Within r2SCAN-D4/SMD//B3LYP-D4, the aqueous AlCl2(H2O)-NHAl(OH)2(H2O) + OH⁻ reaction (Al–N cleavage, AlN cluster model) (extra explicit H2O: 3, etchant: 1 mol/L, reaction type: hydrolysis) (remark: this method missed its lab check; the change with temperature is unreliable; the metal has fewer neighbors than in many solids, so may react far more easily than its film; the metal may hold too few waters; ωB97M-V's barriers on metals are below measured ones; forms with a further bridge, which can be much lower, were left out) is found to have a log10 of the Eyring rate per bond in s⁻¹ (80 °C, 1 mol/L of etchant) of 7.5.
Within r2SCAN ΔSCF on r2SCAN+rVV10 geometries, an O atom (bonded to C, and to Zr of the surface; one of 2 alike) of intact adsorbed CO2 on bare monoclinic ZrO2(-111) (coverage 0.75 per nm²) (remark: not checked against measurements) is found to have a core-level O 1s binding-energy shift (relative to O bonded to C in gaseous CO2) of -4.99 eV, an initial-state part of the O 1s shift (relative to O bonded to C in gaseous CO2) of -2.20 eV and a final-state (screening) part of the O 1s shift (relative to O bonded to C in gaseous CO2) of -2.79 eV.